| compound | space group | system | functional | remark | result |
|---|---|---|---|---|---|
| C1 Ge9 | No. 160 | Ga atom occupying a Ge lattice site (site 8 of 9), 1 in 36 | r2SCAN meta-GGA | - | lattice constant a 3.874 Å; c 47.74 Å; average distance from the dopant site to its nearest neighbor 1.989 Å; relative variation of the volume per atom -0.110 % |
| Ca1 Ir2 Sn2 (110) surface | No. 129 | 6.5 Å film | r²SCAN+rVV10 | - | mean density of states in a window of roughly ±0.2 eV centred on E_F 0.495 states/eV per atom |
| Ag1 In1 Ti1 | No. 12 | - | BEEF-vdW | - | net magnetic moment μ 0.2 μB/atom |
| RbLaS2 | R-3m | (11-20) surface, 6.4 Å film | HSE06 hybrid DFT | - | theoretical lowest direct bandgap 2.837 eV |
| Ag1 Mo5 | No. 10 | - | DFT (PBEsol) | without LO-TO splitting | highest-frequency Γ mode without LO–TO splitting 250 cm^-1 |
| As5 Ga2 In6 P3 | No. 1 | neutral As vacancy defect (site 2 of 5), 32-atom cell, from the pure elements | PET-OMat-S (machine-learned potential) | - | defect formation energy 2.0 eV |
| tungsten diphosphide | No. 12 | Sr atom occupying a W lattice site, 1 in 12 | r²SCAN+SOC | - | mean density of states in a window of roughly ±0.4 eV centred on E_F 0.322 states/eV per atom |
| Al1 Fe2 Zn1 (100) surface | No. 119 | 3.6 Å film | r2SCAN meta-GGA | - | work function 4.0 eV |